Calculated properties

HSE06 gives Pb4Sn3S6Se in Cm a calculated band-gap energy of 0.4 eV.
PBEsol+SOC gives Ba2RhPdSn4 in Amm2, no. 38 (remark: doubtful: the k-mesh, or the interpolation on it, may be too coarse) a density of states within about 0.2 eV of the Fermi energy of 0.463 states/eV per atom.
PBEsol gives Rb2InBiBr6 in R3, no. 146 a hole effective mass m_h* harmonically averaged over directions of 0.169 m₀.
rev-vdW-DF2 predicts that Mo4S6TeSe in Pm, no. 6 has a hole effective mass m_h* harmonically averaged over directions of 0.931 m₀.
r2SCAN+D3(BJ) gives TaWS4 in P-6m2, no. 187 an enthalpy of formation of -1.1 eV/atom.
PBEsol+DMFT gives Mn2CuAu3 in Cmmm (+3.6% shear strain between [001] and [100]) a highest long-lived on-site d-electron moment in the paramagnetic (PM) phase of 3.781 μ_B and a maximum instantaneous local moment of a d shell of 3.875 μ_B.
r²SCAN predicts that SrAu2P2 in I4/mmm (on the lattice of SrNi2P2) has a density of states within about 0.2 eV of the Fermi energy of 0.338 states/eV per atom.
PBEsol gives Ca2MgNi4Al3 in P-4m2 (-0.8% uniaxial strain along [001]) a volume of 17 Å³ per atom.
rSCAN predicts that Sr3TeS6 in C2/m, no. 12 has a calculated smallest direct gap of 0.268 eV.
B3LYP gives Pb3ZrTi2O9 in Pm, no. 6 ([001] axis strained uniaxially by +1.6%) a calculated smallest direct gap of 3.867 eV.
HSE06 predicts that YRu2Cd3 in P6/mmm (at 20 GPa) has a density of states within about 0.2 eV of the Fermi energy of 0.673 states/eV per atom.
HSE06 gives In7AlP8 in Pmm2 (remark: doubtful: it includes the strain energy of another functional's geometry) an enthalpy of formation of 0.1 eV/atom.
PBEsol gives a nanosheet of Nb2S2SeTe a density of states within about 0.2 eV of the Fermi energy of 0.697 states/eV per atom.
LDA predicts that C2H3N in P21/c, no. 14 (P = 3 GPa) has a CBM effective mass of 1.25 m₀.
PET-MAD-S 1.6 (machine-learned potential) gives CaInBr6 in Fm-3m, no. 225 a softest optical mode frequency at q = 0 (negative if unstable) of -26.40 cm^-1.
LDA predicts that RbKP6 in P4/mcc, no. 124 (remark: doubtful: it includes the strain energy of another functional's geometry) has an energy relative to the I422 ordering of -2.493 meV per atom.